With r²SCAN, we obtain for a (010) slab of Pt$_{5}$Ni (approximately 12 Å thick, with Cu on the outermost Pt sites) a spin polarisation of the electronic states near the Fermi level of -44.36 % and a largest on-site spin moment of 0.906 Bohr magnetons. With OFR2, we obtain for $\mathrm{Ge_{Si}}$ (site 2 of 3) in Fe$_{11}$Si$_{5}$ [Pm$\bar{3}$m] (substitution level 1/10) (remark: doubtful: the average over energy may be far from the value at the Fermi level itself, and can even change the other way) a spin polarisation of the electronic states near the Fermi level of 41.95 %. With GGA-PBEsol, we obtain for Mo$_{2}$Mn$_{3}$Fe [R$\bar{3}$m] a spin polarisation of the electronic states near the Fermi level of -0.45 % and a largest on-site spin moment of 0.384 Bohr magnetons. Calculations on Nb-site vanadium in Cs$_{2}$NaNbOF$_{5}$ [I4mm] (substitution level 1/4) with GGA-PBEsol (remark: doubtful: the run may have ended in a false, metastable or unconverged electronic or spin state) yield a spin polarisation of the electronic states near the Fermi level of 59.98 % and a total spin moment per cell of 2.15 Bohr magnetons. Calculations on NbMoSeTe$_{3}$ [P3m1] with r2SCAN+rVV10 yield a spin polarisation of the electronic states near the Fermi level of -20.41 % and a largest on-site spin moment of 0.576 Bohr magnetons. Calculations on Co$_{3}$Cu (11$\bar{2}$0) [R$\bar{3}$m] (thickness t = 3.7 Å) with r²SCAN (remark: doubtful) yield a spin polarisation of the electronic states near the Fermi level of -65.19 %. Calculations on L21 ZrCo$_{2}$Al (1 1 0) (thickness t = 10.6 Å) with HSE12s yield a spin polarisation of the electronic states near the Fermi level of -33.29 % and a largest on-site spin moment of 1.763 Bohr magnetons. With HSE, we obtain for $\mathrm{Fe_{Rh}}$ in RhCu$_{2}$ [P$\bar{3}$m1] (substitution level 1/9) (remark: doubtful) a spin polarisation of the electronic states near the Fermi level of -3.82 % and a total spin moment per cell of 3.259 Bohr magnetons.